First-principles data

At the r2SCAN level, normal O site near the interface of an amorphous SiO<sub>2</sub> film on amorphous InGaZnO<sub>4</sub> (4.2 Å into the amorphous InGaZnO4 from interface 1, total charge +1, reaction: O-H → H on another O, sought towards the channel's middle) (remark: one path at one site in one model; the reactants have a lower arrangement; not checked against measurements) shows an E<sub>a</sub> (forward) of 0.31 eV and a ΔE<sub>rxn</sub> of 0.00 eV.
According to HISS, a regular N atom near the interface of nitrided SiO2 on the polar faces of 4H-SiC (1.1 Å into the amorphous SiO2 from interface 1, the Si face, (0001), of 4H-SiC against nitrided SiO2, total charge +1, reaction: H in a bond of the channel → H on the interface's N) (remark: one path at one site in one model; not checked against measurements) has an E<sub>a</sub> (forward) of 0.57 eV.